formula	case	theory	remark	result
H-elimination step cyclo[CCH2CH2CHCH(O)CH2CH2CH]* → cyclo[CCCH2CH2CH(O)CHCH2CH2]* + H* on an Ir(211) slab	-	optB88-vdW//rev-vdW-DF2	not checked against measurements	reaction energy (each species adsorbed separately) -0.49 eV
amorphous SiO2 dried to 1.4 free OH per nm², with strained Si atoms exposed	reaction MoOCl4 → MoOCl3* + Cl*, A = 1.45 nm² per cell	HSE06-D3(BJ)//r²SCAN+rVV10	not checked against measurements; one patch of a glass that a learned potential made; the slab has a lower form	reaction energy (from the separated reactants to the adsorbed products) -3.27 eV
HCN_ads → CN_ads + H_ads on aluminum-terminated theta-phase CuAl2(001)	-	r²SCAN+rVV10//rev-vdW-DF2	not checked against measurements; the surface itself rearranges	reaction energy (each species adsorbed separately) 0.27 eV
clean Ru(0001)	reaction HfCpCl3 → C5H4Cl3Hf* + H* (by C-H scission; HfCpCl3 = trichloro(cyclopentadienyl)hafnium), A = 1.01 nm² per cell	rev-vdW-DF2//r²SCAN+rVV10	not checked against measurements	reaction energy (from the separated reactants to the adsorbed products, with the surface annealed) -2.51 eV
Si2* -> 2 Si* on Al-terminated RuAl(100)	-	rev-vdW-DF2	not checked against measurements	reaction energy (each species adsorbed separately) 0.11 eV
the reaction Rh(CH2CHCH2)(CO)2* + O* → Rh(CH2CHCH2)(CO)* + CO2* on Rh(111)	-	optB88-vdW//rev-vdW-DF2	this method puts whole depositions too far uphill	reaction energy (each species adsorbed separately) 0.79 eV
(0001) surface of rhenium carrying 1.0 Cl per nm² on the terrace	etch step *Re + *Cl → ReCl(g) (the Re is an adatom, and takes Cl from the terrace), surface area of 1.05 nm² per cell	rev-vdW-DF2//r²SCAN+rVV10	not checked against measurements	reaction energy (to the adsorbed products, before desorption) -0.24 eV
CH3CH2C* → CH3CHC* + H* on Ni/Si-terminated NiSi(111)	-	optB88-vdW//rev-vdW-DF2	not checked against measurements	reaction energy (each species adsorbed separately) -0.28 eV
Si(100)-(2×1), with one F on each dimer atom	etch step (*Si)SiF3 → *SiF + SiF2(g) (SiF2 leaving; once the site has reacted with 2 F2; Ge in place of one of the site's Si neighbours), 1.18 nm² cell	r²SCAN+rVV10	not checked against measurements	reaction energy (to the adsorbed products, before desorption) 2.26 eV
amorphous Sc2O3	reaction Sc-O + H2O → Sc-OH + H-O of one molecule with one Sc-O bond, mean over 3 typical bonds	PBE0-D3(BJ) on r²SCAN+rVV10 geometries	the same calculation in r2SCAN+rVV10 missed its lab check on reaction energies; a learned potential made the glass; the search is unsure in glasses with a metal; many such bonds gave no path; at some sites the attacked bond doesn't fully break	reaction energy (from the free gas and the empty glass, negative if favourable) 1.05 eV
NH2/NH-terminated amorphous Si3N4 (4.3 NH2/nm², 4.3 NH/nm²)	reaction [C2H2N3]* + HfCp(NMe2)3 → NMe2* + [C2H2N3]Hf(C5H5)(NMe2)2 (HfCp(NMe2)3 = (cyclopentadienyl)tris(dimethylamido)hafnium) at a full inhibitor layer of 1,2,4-triazole (bound by triazole + NH2* → C2H2N3* + NH3; 3.4 per nm²), A = 1.16 nm² per cell	optB88-vdW//r²SCAN+rVV10	not checked against measurements; its edge-sharing tetrahedra may be unusually reactive; one patch of a glass that a learned potential made; the slab has a lower form	reaction energy (from the separated reactants to the adsorbed products) -1.99 eV
Si(001)-2×1 with H background coverage around the reaction site and one Ge surface atom at the nearest like site not bonded to that site	reaction Cl* + H* → HCl(g) (recombinative desorption) at neighbouring atoms of two dimers in one row (Si-Cl and Si-H), A = 2.36 nm² per surface cell	r²SCAN+rVV10	not checked against measurements	reaction energy (to the separated products) 3.16 eV; reaction energy (to the adsorbed products, before desorption) 3.12 eV; desorption energy of the gaseous product 0.04 eV
formation of MoO2(NH3)* and Br* from MoO2(NH3)Br* on the Mo/N-terminated β-Mo2N(001) slab	-	RPBE//rev-vdW-DF2	this method puts whole depositions too far uphill	reaction energy (each species adsorbed separately) -0.43 eV
reaction Ti(CH3CH(CH3)O)2* + H* → Ti(CH3CH(CH3)O)* + CH3CH(CH3)OH* on Si-terminated C54-TiSi2(111)	-	rev-vdW-DF2	this method puts whole depositions too far uphill	reaction energy (each species adsorbed separately) 0.89 eV
clean Cu(111)	reaction FC6H4NH2 → C6H5FN* + H* (by N-H scission), A = 0.88 nm² per cell	RPBE//r²SCAN+rVV10	not checked against measurements	reaction energy (from the separated reactants to the adsorbed products, with the surface annealed) 1.25 eV
non-crystalline HfO2 with 6.7 surface OH groups per square nanometer	reaction PH2(tBu) → PH(tBu)* + H* (PH2(tBu) = (tert-butyl)phosphine), A = 1.19 nm² per cell	optB88-vdW//r²SCAN+rVV10	not checked against measurements; one patch of a glass that a learned potential made	reaction energy (from the separated reactants to the adsorbed products) 0.74 eV